Compound & Symmetry & Theory & Cell volume per atom [Å³/atom] \\
\hline
rhombohedral La$_2$GeBr$_2$ & #166 & PET-OMAD-S+D3(BJ) (machine-learned potential) & 30.5 \\